Calculated properties

PbSi2C3 [No. 186], B at the C position (next to 1 Si), 1/18 substitution by DFT (r2SCAN) → length of lattice vector a 3.277 Å, c 16.56 Å, average distance from the dopant atom to the nearest neighboring atom 1.933 Å, ΔV_atom/V_atom 0.574 %
W2Mo2Te5SSe2 [No. 8], P at the Te position (site 4 of 5), 1/10 substitution by r2SCAN+rVV10 → length of lattice vector a 28.04 Å, lattice parameter b 3.423 Å, c 5.908 Å, average distance from the impurity site to the 3 nearest atoms 2.403 Å, ΔV_atom/V_atom -1.522 %
RhO2 [P42/mnm] by DFT-PBEsol → length of lattice vector a 4.476 Å, c 3.086 Å, volumetric mass density 7.246 g cm⁻³, mean nearest-neighbor separation 1.944 Å, shortest interatomic distance 1.944 Å; vs observed: a = 4.489, c = 3.09 Å (rutile), density 7.2 g/cm³ (tetragonal, 298 K)
HfZr3CN3 [No. 107], O at the N position (next to 1 Hf and 5 Zr), 16.7% O doping by DFT-PBEsol → length of lattice vector a 4.564 Å, c 9.175 Å, average distance from the impurity site to the 6 nearest atoms 2.352 Å, ΔV_atom/V_atom 0.160 %